First-principles data

Q: What does rev-vdW-DF2 give for scission of surface-bound HfH(NH₂)F into surface-bound HfHF and NH₂ on the Hf/N termination of HfN(100) (remark: this method puts whole depositions too far uphill)?
A: The energy of reaction with all species adsorbed separately is 0.79 eV.

Q: What does DFT-r2SCAN give for an Er-for-Ga substitution (Er_Ga) in zinc-blende gallium antimonide (uncharged defect, erbium relaxed away from the ideal site, effectively an interstitial with an adjacent vacancy)?
A: The on-site force constant of Er along the softest direction is 5.4 eV/Å², the middle eigenvalue of the on-site force-constant matrix of Er is 8.0 eV/Å² and the maximum principal value of the onsite force-constant tensor Φii of the erbium atom is 8.0 eV/Å².

Q: What does rev-vdW-DF2 give for the reaction ZrF4(g) + 4 SiH2Cl2(g) → ZrSi2(s) + 2 SiF2(g) + 8 HCl(g) (remark: this method missed its lab check, putting depositions too far uphill)?
A: The reaction energy without zero-point or thermal corrections is 8.12 eV, the reaction free energy at 200 °C with each gas at 1 bar is 4.89 eV, the reaction free energy at 300 °C with each gas at 1 bar is 4.26 eV and the reaction free energy at 400 °C with each gas at 1 bar is 3.62 eV.

Task: estimate the rev-vdW-DF2 result for CH₃CH₂OH adsorbed on PF₃-precovered Ru(0001) with 2.9 PF₃ per nm² (surface cell area 1.02 nm²).
Answer: net atoms-in-molecules (AIM) charge of the adsorbate 0.08 e, adsorption-induced work function change -0.63 eV and highest harmonic vibrational frequency of the adsorbate 3566 1/cm

Task: estimate the ωB97M-V/SMD//B3LYP-D4 result for aqueous-phase oxidation of the Si-Si bond of Si(OH)₃-Si(OH)₃ (Si cluster model) by HO₂⁻ (3 additional explicit water molecules, 1 M etchant, stepwise oxidation) (remark: this method missed its lab check).
Answer: ΔGRC relative to isolated reactants (T = 25 °C) -14.8 kJ/mol, ΔG‡(TS1) vs. separated reactants (Si–O formation + H transfer, 25 °C) 5.1 kJ/mol, G_rel (intermediate, scissile bond intact, 25 °C, zero at separated reactants) -7.9 kJ/mol, free energy of the second transition state (formation of the Si-O bond, cleavage of the Si-Si and O-O bonds and 2 hydrogen transfers) with respect to the isolated reactants at 25 °C 10.4 kJ/mol and G(product complex) − G(separated reactants) at 25 °C -620.9 kJ/mol

Q: What does DFT-r2SCAN give for a W-for-Zn substitution (W_Zn) in ordered Mg₀.₁₂₅Zn₀.₈₇₅Se (F4̄3m) (chemically ordered alloy, 4b site, 4 Se neighbors, mean bond length 2.47 Å)?
A: The nearest-neighbour distance dNN of W (neighbour: Se), charge +2 is 2.45 angstrom, the W displacement from the ideal lattice site, charge state +2 is 0.02 angstrom, the nearest-neighbour distance dNN of W (neighbour: Se), charge 0 is 2.46 angstrom and the W displacement from the ideal lattice site, charge state 0 is 0.00 angstrom.

Q: What does HSE06+D3(BJ) give for V_O + Cl near the interface of amorphous Al₂O₃ on single-layer MoS₂ (at a depth of 1.5 Å in amorphous Al₂O₃ from interface 1) (remark: one site in one model; shallow levels aren't counted)?
A: The charge state of lowest formation energy for EF from Ev to Ec of monolayer MoS₂ is 1 e.

Q: What does DFT-HSE06 give for a Ti-for-Al substitution (Ti_Al) in wurtzite aluminum nitride (charge -1, spin 1, about C3v symmetry, nucleus: Al with 4 N at 1.89 to 1.93 Å, 4.73 Å from the atom with the most spin) (remark: the isotropic part lacks core polarization)?
A: The principal ²⁷Al hyperfine coupling of smallest magnitude is -0.64 MHz, the aluminum-27 A-tensor principal value ranked second by magnitude is -0.83 MHz and the ²⁷Al principal hyperfine constant Aii (largest in magnitude) is -0.83 MHz.

Q: What does DD-PBE0 on r2SCAN geometries give for an interstitial W atom in organosilicate glass (SiCOH) with a single methyl group per Si (mean over the most stable site of each cell) (remark: not checked against measurements; the glass is a bond-switching model)?
A: The charge-state transition level (1+/0) referenced to the VBM is 4.82 eV.

Q: What does DD-RSH-CAM give for a Ca-for-Y substitution (Ca_Y) in trigonal yttrium oxyfluoride (remark: the host's gap may be too wide; this method missed its lab check)?
A: The charge-state transition level (1+/1-) referenced to the VBM is 2.61 eV and the charge-state transition level (1+/1-) under the CBM is 5.92 eV.

Q: What does r2SCAN+rVV10//rev-vdW-DF2 give for the reaction Ru(dmbd)(CO)3* → Ru(dmbd)(CO)2* + CO* on Al/Ru-terminated RuAl(110) (dmbd: 2,3-dimethylbutadiene) (remark: the same calculation in rev-vdW-DF2 missed its lab check; the slab's lower magnetic state isn't used)?
A: The energy barrier for the surface reaction from the adsorbed initial state is 0.08 eV and the transition-state energy referenced to the vapour-phase reactant is -3.50 eV.

Task: estimate the DFT-HSE06 result for strontium-doped Hf₀.₂₅Zr₀.₇₅O₂ in the polar Pca2_1 phase, Sr on 6.25% of cation sites with compensating V_O on 3.12% of O sites (cell and ions relaxed to zero stress, single Zr₂₃Hf₇Sr₂O₆₂ SQS cell, single-domain state, 1 along the long axis, 3 along P measured from the fluorite phase) (remark: not checked against measurements).
Answer: elastic stiffness C44 84 GPa, elastic stiffness C55 66 GPa and elastic stiffness C66 96 GPa

Q: What does DFT-r2SCAN give for diamond-structure Si (Fd-3m) in which Zn replaces 1.56% of the atoms (N_Zn = 7.7×10²⁰ cm⁻³) (periodic neutral impurities, r2SCAN lattice of the undoped host, spin-orbit coupling neglected) (remark: not checked against measurements)?
A: The rms hole–defect scattering matrix element of the dopant multiplied by supercell volume Ω, for q = 0.58 Å⁻¹ at 0.29 eV from the valence band maximum is 160 eV Å³.

Task: estimate the DFT-HSE06 result for a Sn-for-P substitution (Sn_P) in ordered Ga₀.₂₅Al₀.₇₅P (P4̄3m) (alloy with an ordered atomic arrangement) (remark: not checked against measurements).
Answer: lowest thermodynamically stable charge state -1 e

Q: What does DFT-r2SCAN give for an H atom (of a hydroxyl; nearest O at 0.986 and 1.70 Å; its O has Ga at 1.90 Å (which has 4 O), Ga at 2.15 Å (6 O), In at 2.59 Å (5 O)) at interstitial H (charge +1; as a hydroxyl; nearest metals Ga at 2.3 Å, Ga at 2.7 Å, In at 2.7 Å, Ga at 2.8 Å and Ga at 2.9 Å) in a-In-Ga-O (cation ratio In:Ga = 1:2) (remark: such values missed their lab check, which had only other elements; a learned potential made the glass; includes a lasting rearrangement of the glass)?
A: The NQCC C_Q for ²H is 0.227 MHz and the asymmetry ηQ of the quadrupole coupling tensor is 0.09.

Q: What does HSE06 on r2SCAN geometries give for an extra Ge atom in amorphous Zr2Al2O7 (charge 0, mean over cells' lowest sites) (remark: not checked against measurements; a learned potential made the glass)?
A: The solution energy relative to an isolated Ge atom is -0.45 eV.

Q: What does r2SCAN+rVV10 give for the reaction O-H* + MoOCl4 → O-MoOCl3* + HCl (first ligand exchange) on hydroxylated alpha-Al₂O₃ (0001) surface with 15.3 bridging OH groups per square nanometre (1.37 nm² surface cell) (remark: this method missed its lab check on barriers; a lower path may exist; the path ends above the lowest product, and the step's own rise may be far lower)?
A: The overall kinetic barrier for reaction and desorption (largest cumulative climb between any state and a later one) is 0.92 eV.

Task: estimate the LAK on r2SCAN geometries result for AlP (F-43m) with C on 1.56% of the P sites (3.8×10²⁰ cm⁻³) (periodic array of neutral dopants, at the undoped r2SCAN lattice, no spin-orbit coupling) (remark: not checked against measurements).
Answer: rigid-band EV − EF of the undoped host at the same hole density 0.080 eV and rigid-band DOS at EF of the host at the same p-type carrier concentration 7e+21 per eV per cm³

Task: estimate the r2SCAN + Landauer transport result for S substituted for Si at the (101) twin boundary in TiSi₂ (C54 structure) (solute coverage 2.49 nm⁻², axes a < b < c) (remark: this method missed its lab check on pure metals' clean boundaries; the solute hardly binds there; the solute's site lies off the boundary plane; may not be converged).
Answer: solute-induced increase in specific grain boundary resistance 0.406 fΩ m², AR 1.39 fΩ m², mean probability of electron backscattering at the interface 47.2 % and Landauer conductance per unit area 0.3399 ×10¹⁵ S/m²

Q: What does r2SCAN+rVV10 on r2SCAN geometries give for one impact of a neutral 5 eV F atom on Br-terminated Si(100)-(2×1) (one Br per dimer atom) (straight down the normal, aimed 0.93 Å off the Br atom sitting 2.1 Å above the top and 0.70 Å off the Si atom at the top, slab at 0 K, at the point of strongest force on the projectile) (remark: not checked against measurements; one trajectory, not a mean)?
A: The potential energy relative to the slab at rest and the projectile at infinity is 2.32 eV.

Q: What does DFT-r2SCAN give for a free-standing 0.64 nm thick (111) film of tantalum nitride (Fm3̄m) (atomic layers: 5, termination: Ta on both faces) (remark: this method missed its lab check on elements' work functions)?
A: The work function is 4.92 eV.

Task: estimate the ωB97X-D3(BJ) result for the transition state of the gas-phase ligand exchange Si(OCH3)4 + GeH4 → SiH(OCH3)3 + GeH3OCH3 (singlet path).
Answer: d(Ge–O) of the forming bond 1.91 angstrom and Mayer bond order of the developing germanium–oxygen bond 0.60

Q: What does HISS give for P_In near the interface of pseudomorphic In₀.₅Ga₀.₅As on InP(001) (6.8 Å deep in InP, measured from interface 1, 4-fold coordinated by P) (remark: one site in one model; the same calculation in HSE06 missed its lab check)?
A: The (+2/+1) charge transition level above the VBM of In₀.₅Ga₀.₅As is 0.60 eV and the (+1/0) charge transition level above the VBM of In₀.₅Ga₀.₅As is 0.74 eV.

Q: What does transition-state theory on r2SCAN+rVV10 give for isolated Al_ad on Ag(111) (biaxial tension, ε = 1.5%) (remark: not checked against measurements; only a scale, as the barrier is under 3 kT)?
A: The hopping rate per path in the easiest direction at 25 °C is 2.7e+11 s⁻¹, the hopping rate per path in the easiest direction at 100 °C is 4.3e+11 s⁻¹, the hopping rate per path in the easiest direction at 250 °C is 7.2e+11 s⁻¹ and the hopping rate per path in the easiest direction at 400 °C is 9.7e+11 s⁻¹.